{"formula": "initially clean Cu(100) after adsorption of 7.9 I atoms per nm²", "case": "reaction 1/2 I2(g) → I(surface), simulation cell with a 1.01 nm² cross-section parallel to the surface", "xc": "r²SCAN+rVV10", "remark": "this method missed its lab check; a rebuilt layer, which a real surface needn't reach", "mean differential reaction energy over the range from zero to this coverage [eV]": -1.72, "mean ΔE_rxn from 3.9 nm⁻² up to this coverage [eV]": -1.13}
{"formula": "germanium-doped tetragonal-phase Hf0.5Zr0.5O2 (P42/nmc), doping level 6.25% of cation sites", "case": "film constrained in plane to the (001) net of the polar phase, biaxially strained by 0%, own lowest-energy orientation, alloy modeled by one Hf15Zr15Ge2O64 SQS", "xc": "r²SCAN+rVV10", "remark": "the tetragonal cell is distorted, and is tetragonal only on average", "mean Ge charge state from Bader partitioning, positive for electron loss [e]": 2.51, "mean Hf charge state from Bader partitioning, positive for electron loss [e]": 2.73, "mean Zr charge state from Bader partitioning, positive for electron loss [e]": 2.70, "mean O charge state from Bader partitioning, positive for electron loss [e]": -1.35}